Calculations on Ta5Nb (Pmmm) with PET-MAD-S 1.6 (machine-learned potential) yield a ΔHf of 0.2 eV atom⁻¹.
With PET-MAD-S 1.6 (machine-learned potential), we obtain for PtGa₄ (Ccce) (remark: doubtful: it relaxed to a cell whose proportions differ from the given one's by over 8%) a ΔHf of -0.3 eV atom⁻¹.